trigonal GaZn2CuO4 (P-3m1) by DFT (r2SCAN) -> formation energy -1.5 eV/atom
orthorhombic CdHg2Te3 (Cmc21) by r2SCAN+rVV10 -> formation energy -0.3 eV/atom
rhombohedral Zn2IrRh (R-3m) by DFT (r2SCAN) -> formation energy -0.3 eV/atom
monoclinic FeP2O7 (C2) by r2SCAN+U -> formation energy -2.0 eV/atom
ScNi4Sn (F-43m) by DFT (PBE) -> formation energy -0.4 eV/atom
B2 MgDy by DFT (PBE) -> formation energy -0.1 eV/atom
monoclinic Sn2Hf5S12 (C2/m), spin-restricted by DFT (PBE) -> formation energy -1.3 eV/atom
KLi4Eu2P4 (Immm) by DFT (r2SCAN) -> formation energy -1.0 eV/atom
Tl2C15F2 (P1) by r2SCAN+rVV10 -> formation energy -0.4 eV/atom
orthorhombic Os5WNb2 (Cmmm) by DFT (r2SCAN) -> formation energy -0.1 eV/atom
rhombohedral CaGeO3 (R-3) by DFT (PBE) -> formation energy -2.2 eV/atom [experimental value: CaGeO3 (triclinic, P-1): formation enthalpy = -1285.3 kJ/mol, or -2.6642 eV/atom (298 K)]
rhombohedral CdBr2 (R-3m) by HSE06+D3 -> formation energy -0.7 eV/atom [experimental value: CdBr2 (hexagonal): formation enthalpy = -1.092 eV/atom (298 K)]
hexagonal Ir2Co2Fe (P63/mmc) by DFT (r2SCAN) -> formation energy 0.0 eV/atom
monoclinic Cu3K8O8 (C2/m) by DFT (r2SCAN) -> formation energy -1.2 eV/atom
SiF4 (I-43m) by DFT (PBE) -> formation energy -3.1 eV/atom
hexagonal Zr2I3Br3 (P-62m), spin-restricted by HSEsol -> formation energy -1.4 eV/atom
Rb2MgF4 (Fddd) by DFT (r2SCAN) -> formation energy -3.2 eV/atom
orthorhombic PbRb2O3 (Cmc21) by DFT (r2SCAN) -> formation energy -1.3 eV/atom
tetragonal Be2ZnN2 (I-4m2) by hybrid DFT (HSE06) -> formation energy -0.7 eV/atom
tetragonal Al2GaCo (P42/mnm) by DFT (PBE) -> formation energy -0.4 eV/atom
cubic Ba2GeMoO6 (Fm-3m) by r2SCAN+U -> formation energy -2.5 eV/atom
orthorhombic MnLa2Ge4 (Amm2) by DFT (r2SCAN) -> formation energy -0.7 eV/atom
tetragonal SnPt3Co4 (P-4m2) by DFT (r2SCAN) -> formation energy -0.1 eV/atom
tetragonal BeMgH4 (I-4) by r2SCANh -> formation energy -0.1 eV/atom